Computed values

With DFT-PBEsol, we obtain for an isolated Ti adatom on Ti(0001) biaxially compressed by 1.5% a shortest adatom–Ti bond length at the global-minimum site of 2.20 angstrom, a perpendicular height over the clean surface's highest atom, in the most favorable site of 1.80 angstrom and an adatom local spin magnetic moment, magnitude, by Hirshfeld analysis at the energetically most favorable site of 1.12 μ_B.
Calculations on a single adatom of Cu on the Ta(110) substrate capped with one pseudomorphic Ti layer with DFT-PBEsol (remark: the added element's arrangement is assumed) yield a shortest adatom–Ti bond length at the global-minimum site of 2.52 angstrom, a perpendicular height over the clean surface's highest atom, in the most favorable site of 1.78 angstrom, a Bader charge in the most favourable adsorption site of -0.73 e and an adatom local spin magnetic moment, magnitude, by Hirshfeld analysis at the energetically most favorable site of 0.06 μ_B.
Calculations on a single O adatom on bare TiN(111), ending in Ti with rev-vdW-DF2 (remark: the program warned about an electronic state) yield a shortest adatom–Ti bond length at the global-minimum site of 1.97 angstrom, a perpendicular height over the clean surface's highest atom, in the most favorable site of 1.15 angstrom, a Bader charge in the most favourable adsorption site of -1.24 e and an adatom local spin magnetic moment, magnitude, by Hirshfeld analysis at the energetically most favorable site of 0.01 μ_B.